First-principles data

When In2RhNi2Sc5 (space group P4/mbm, No. 127) is calculated with r2SCAN, the electronic density of states at the Fermi level N(EF) is 0.63 per eV per atom.
When Pt2YGeSi (space group P4/nmm, No. 129) is calculated with r2SCAN, the bulk modulus B is 153 GPa.